Calculated properties

According to r2SCAN, NaPd2 [P6_3/mmc, #194] has an E_f of -0.14 eV atom⁻¹. According to r2SCAN, Tl2Ba3I8 [C2, #5] has a mass density of 5.23 g/cm^3, an E_compound − E_competing phases of 26 meV per atom and a cohesive energy (E_coh) of 3.22 eV atom⁻¹. At the r²SCAN+rVV10 level, diindium pentatelluride(I) shows a highest hole effective mass in any crystal direction of 2.75 m_e, a splitting between the top two valence bands at the VBM of 0.42 eV, a minimum energy separation to the next conduction band for states near the CBM of 0.00 eV, a minimum energy spacing between the highest and second-highest valence bands near the band edge of 0.00 eV and an avg. intralayer hole eff. mass of 0.52 m_e. At the r²SCAN, from the Fermi surface level, MoMnPt2 [P4/mmm, #123] shows a mean free-carrier plasma frequency ωpl of 3.06 eV. At the r²SCAN+rVV10 level, BaRh2 [Fd-3m] shows an E_f of -0.16 eV atom⁻¹. According to r2SCAN, Ti2Sb [I4/mmm] has a max. atomic moment of 0.58 μB, a net magnetization of 0.00 T and a magnitude of the spin polarisation P at the Fermi energy of 0.0 %. At the r²SCAN+D4 level, YSCl [Pmmn, #59] shows a net magnetization of 0.00 μ_B/atom. According to r²SCAN+rVV10, cadmium dichloride [R-3m, #166] has a minimum optical phonon frequency at q = 0 of 136 cm^-1 and a wavenumber of the highest vibrational mode at the Brillouin zone center with TO–LO splitting of 238 cm^-1.